First-principles data

formula & symmetry & theory & result \\
\hline
C$_9$H$_8$N$_4$ & P4$_2$/n & r2SCAN+rVV10 & N-site V$_{zz}$ 0.80 ×10²¹ V/m²; EFG asymmetry (N) 0.32; absolute value of eQV_zz/h at the nitrogen nucleus 0.394 MHz; maximum nitrogen nuclear quadrupole resonance (NQR) frequency 0.327 MHz \\
MgNi2Zn3 & P6/mmm & r2SCAN meta-GGA & Ni-site V$_{zz}$ -2.87 ×10²¹ V/m²; EFG asymmetry (Ni) 0.23; absolute value of eQV_zz/h at the nickel nucleus 11.2 MHz; maximum nickel nuclear quadrupole resonance (NQR) frequency 5.67 MHz \\
Sc$_2$Fe$_2$C$_3$ & C2/m & r2SCAN meta-GGA & Sc-site V$_{zz}$ 3.92 ×10²¹ V/m²; EFG asymmetry (Sc) 0.07; absolute value of eQV_zz/h at the scandium nucleus 20.8 MHz; maximum scandium nuclear quadrupole resonance (NQR) frequency 4.47 MHz; Fe-site V$_{zz}$ -5.06 ×10²¹ V/m²; EFG asymmetry (Fe) 0.20 \\
Ag$_2$AuGeTe$_4$ & I-42m & r2SCAN+rVV10 & Te-site V$_{zz}$ 40.9 ×10²¹ V/m²; EFG asymmetry (Te) 0.31 \\